ThCr2Si2-type LaNi₂As₂
functional: PET-OMat-S (machine-learned potential)
ΔHf: -0.83 eV per atom

MgGeN2 [P3m1], (11-20) surface, 8.0 Å film
functional: SCAN
electron affinity: 4.10 eV

alpha-anhydrous magnesium sulfate
functional: DFT (PBEsol)
effective mass of electrons: 0.52 m_e

β-trisilicon tetranitride, (0001)-oriented surface, 5.8 Å thick
functional: DFT (PBEsol)
electron affinity: 3.89 eV
experiment: Si3N4 (amorphous): electron affinity = 2.1 eV